DFT results

crystal & symmetry & functional & calculated bandgap energy [eV] \\
\hline
PbFCl-type GdOBr & P4/nmm & PBE & 3.02 \\